With r2SCAN+rVV10, we obtain for orthorhombic CoRhBi (Cmcm, #63) a theoretical density of 11.74 g/cc, a decomposition energy ΔE_d (compound minus competing phases) of 273 meV/atom, an E_coh of 4.31 eV per atom and a Fermi-level density of states of 0.58 per eV per atom. With DFT-r2SCAN, we obtain for monoclinic CuZr2MoN4 (P21/m, #11) an atomic volume of 11 Å^3/atom.